DFT results

the gas-phase ligand exchange WH2Cp2 + Al(N(CH3)2)3 → WH(N(CH3)2)Cp2 + AlH(N(CH3)2)2 was studied in PBE0-D3(BJ)//ωB97X-D3(BJ) (remark: not checked against measurements; the saddle lies below the separated products), where its activation enthalpy ΔH‡ at 298 K for the singlet pathway from isolated reactants equals 100.9 kJ mol⁻¹.

the gas-phase dissociative ionization e⁻ + TePhCl → TeCl + Ph⁺ + 2 e⁻ was studied in PBE0-D3(BJ)//ωB97X-D3(BJ) (remark: not checked against measurements), where its 0 K thermochemical limit for the reaction equals 10.91 eV.

Within harmonic transition-state theory on r2SCAN+rVV10//rev-vdW-DF2, the reaction Al(CH3)F* → AlF* + CH3* on Rh(100) (remark: the same calculation in rev-vdW-DF2 missed its lab check on barriers; no saddle was found on the path) is found to have a 200 °C forward rate constant, log10(k/s⁻¹) of 12.9, a 300 °C forward rate constant, log10(k/s⁻¹) of 13.0, a 400 °C forward rate constant, log10(k/s⁻¹) of 13.1 and a log10 of the reverse rate constant in s⁻¹ at 300 °C, per site at unit coverages of 8.3.

Within HSE06 on r2SCAN geometries, a Zn atom (bonded to 4 O at 1.91 to 2.03 Å) in a-Ga-Zn-O (cation ratio Ga:Zn = 5:1) (defect-free, melt-quenched sample 5) (remark: such values missed their lab check; a learned potential made the glass) is found to have a ⁶⁷Zn quadrupolar coupling constant C_Q of -19.3 MHz.

Cu2LaSi2 (I4/mmm) was studied in RPBE, where its a equals 4.1924 Å and its unit cell dimension c equals 10.0475 Å. In experiments on it, a = 4.152, c = 9.932 Å (ThCr2Si2 type, powder, 300 K, X-ray diffraction).

Within DD-PBE0 on HSE06 geometries, substitutional Ni on the Ti site in anatase titanium dioxide (charge -2, spin 1, about D2d symmetry, nucleus: Ti with 6 O at 1.86 to 2.03 Å, 2.99 Å from the atom with the most spin, mean of 4 alike) (remark: hardly checked against measurements for such a metal) is found to have a ⁴⁷Ti Fermi contact term a_iso of 0.35 MHz and a ⁴⁷Ti anisotropic hyperfine coupling b (A∥ = a + 2b) of -0.17 MHz.

Within DFT (r2SCAN), a pair of substitutional nickel (replacing copper) and interstitial nitrogen atoms in Cu (copper) (Fm-3m) (108-site supercell, pair separation 1.80 Å, 4 common host neighbors, N coordinated by 5 Cu) is found to have a Ni site moment, m(Ni) of 0.00 μB and a N site moment, m(N) of 0.00 μB.

Within RPBE on rescaled r2SCAN geometries, I bound to the Si vacancy in RuSi (ruthenium monosilicide) (Pm-3m) (I coordination: 8 Ru + 6 Si, vacancy E_f included, I ref.: HI with H2 evolved, Si ref.: pure element) (remark: not checked against measurements) is found to have a solution energy E_sol excluding zero-point energy of 6.16 eV and a heat of solution with the ZPE correction calculated in r2SCAN of 6.19 eV.

Within PBE0-D3(BJ)//ωB97X-D3(BJ), the gas-phase dissociative ionization e⁻ + BMe2(NiPr2) → BMe(NiPr2) + CH3⁺ + 2 e⁻ (remark: not checked against measurements) is found to have a 0 K thermochemical limit for the reaction of 14.07 eV.

Within HSE06 on r2SCAN geometries, a Zn atom (bonded to 4 O; 2.87 Å from the defect) at interstitial H (charge +1; as a hydroxyl; nearest metals In at 2.6 Å, Zn at 2.7 Å, In at 2.8 Å, Zn at 2.9 Å and In at 3.0 Å) in amorphous In-Ga-Zn-O (In:Ga:Zn = 1:2:1) (remark: such values missed their lab check; a learned potential made the glass; the sign means little, as η is near 1) is found to have a ⁶⁷Zn quadrupolar coupling constant C_Q of -15.4 MHz.

Substitutional B on the Mg site paired with substitutional Ti on the Mg site in rock-salt magnesium oxide (charge +2, spin 1/2, about C1 symmetry, nucleus: O with 1 Ti at 1.97 Å and 4 Mg at 2.03 to 2.12 Å, 1.97 Å from the atom with the most spin) was studied in r2SCAN on HSE06 geometries, where its nuclear quadrupole coupling constant of ¹⁷O equals 1.02 MHz and its spin-up minus spin-down electron count in the atom's Voronoi cell equals -0.002 electrons.

La on Sc's site in cubic Sc2O3 (Ia-3) (on the 8a site with 6 O neighbours at a mean 2.12 Å, in the growth that favours it most, with chemical potentials relative to the elements of -7.85 eV for La and -8.01 eV for Sc) was studied in r2SCAN with HSE06 band edges (remark: not checked against measurements), where its E_f(q = +2, EF = E_VBM) equals 0.66 eV.

Within r2SCAN on PBEsol geometries, Sb on Al's site at the 1/2⟨110⟩ 60° dislocation in Al (Fm-3m) (Burgers vector 1/2⟨110⟩, line along ⟨110⟩, glide plane (111), one defect per 8.5 Å of line) (remark: this method missed its lab check) is found to have a segregation energy to the dislocation, sign chosen so that positive means attraction of 0.57 eV.

the reaction Ti(CH3)Cp2* → Ti(CH3)(Cp)* + (Cp)* on N/Ti-terminated TiN(100) was studied in RPBE//rev-vdW-DF2 (remark: this method puts whole depositions too far uphill), where its ΔrE for separately adsorbed species equals -0.34 eV.

Substitutional Mg on the Hf site paired with substitutional W on the Hf site in ordered Hf0.5Zr0.5O2 (Pc) (polar orthorhombic phase, Hf and Zr in alternate (001) planes, charge -2, spin 1, about C1 symmetry, nucleus: Hf with 7 O at 2.05 to 2.25 Å, 3.53 Å from the atom with the most spin) was studied in PBEsol on HSE06 geometries, where its spin-up minus spin-down electron count in the atom's Voronoi cell equals 0.005 electrons.

Within hybrid DFT (HSE06), an interstitial C atom in monoclinic gallium oxide (charge +1, spin 1/2, about C1 symmetry, nucleus: Ga with 6 O at 1.91 to 2.10 Å, 2.76 Å from the atom with the most spin) (remark: this charge is never the stable one; the isotropic part lacks core polarization) is found to have a gallium-69 hyperfine parameter along the principal axis of weakest coupling of 80.1 MHz, a middle principal value of A(⁶⁹Ga) by magnitude of 81.2 MHz and a ⁶⁹Ga principal hyperfine coupling constant (largest in magnitude) of 87.2 MHz.